Computed values

Within r2SCAN meta-GGA, As2GeO7 [P-1] is found to have a static dielectric constant ε0 of 7.2.
BiNO5Sr [Cm] was studied in r2SCAN meta-GGA, where its static dielectric constant ε0 equals 9.8.
Within r2SCAN meta-GGA, In2O6TiZn [R3] is found to have a static dielectric constant ε0 of 20.4.
Cl6CsW [C2/c] was studied in r2SCAN+U+rVV10 and HSE06, where its static dielectric constant ε0 equals 6.3.